LiTaO2 (space group P63/mmc) by LDA => calculated direct band gap 1.915 eV
Cd7S2Se2Te3 (space group R3m, #160) by HISS+SOC => calculated direct band gap 0.831 eV
K3HCl2 (space group P-3m1, #164), +1.5% uniaxial deformation along [11-20], cell otherwise fixed by r²SCAN => calculated direct band gap 4.662 eV
Na3LuBrCl5 (space group P1, #1) by HISS => calculated direct band gap 6.853 eV, orientationally averaged effective hole mass (harmonic average) 2.418 m₀, VRH shear modulus G 10.10 GPa, Young's modulus (Voigt–Reuss–Hill average) 26.18 GPa, Poisson's ratio (Hill) 0.295, longitudinal sound velocity vl (polycrystalline) 3.364 km/s